BaAlSi5O2N7 (P1, no. 1) by r²SCAN -> net magnetization 0.00 μB per atom